DFT results

RuNiAl [P3m1, #156] / MS-B86bl / computed band gap: 0.0 eV
La2InO2 [I4/mmm], +1.6% biaxial strain in the (001) plane / HSEsol / computed band gap: 0.0 eV